DFT results

cubic SnNi₄Lu in F-43m, cubic, (001)-plane biaxial strain: -0.5% / PBEsol / density of states within about 0.2 eV of the Fermi energy 0.840 states/eV per atom / E(ε) − E(0) 0.443 meV per atom / average of the two in-plane principal stresses (tension taken as positive) -1.005 GPa
Tl₂O, isolated sheet, in-plane ε_xx = ε_yy = +3% / HSE06@PBE / calculated E_g (direct) 1.672 eV
SbBN2 in P-6m2 / r²SCAN+rVV10 / average volume per atom 12 Å3/atom
tetragonal SnSi₂Ge₃ in I-4m2, tetragonal, (001)-plane biaxial strain: +3% / PBE (remark: without LO-TO splitting) / maximum zone-center phonon frequency (no LO-TO splitting) 356 cm^-1
orthorhombic ordered Ge₀.₅Si₀.₅O₂ in Cmmm, orthorhombic / PBE / modulus of rigidity (Hill average) 157.2 GPa / E_Hill 386.2 GPa
monoclinic ZnFeSSe in Cm, monoclinic, (001) biaxial strain, ε_∥ = +2.4%, ε_⊥ = 0 / CHGNet 0.3.0 (machine-learned potential) / E(ε) − E(0) 6.250 meV per atom / average of the two in-plane principal stresses (tension taken as positive) 2.006 GPa
tetragonal ordered CdSe₀.₅Te₀.₅ in P-4m2, tetragonal / r2SCAN (remark: doubtful: it includes the strain energy of another functional's geometry) / formation energy -0.6 eV atom⁻¹
monoclinic VHfSe₄ in P2/m, monoclinic / PBE+D3(BJ) / a 5.927 Å / b-axis length 3.533 Å / unit-cell edge length c 6.140 Å / calculated density 7.044 g/cm³ / nearest-neighbor distance averaged over all atoms 2.549 Å / β (conventional cell) 90.10 degrees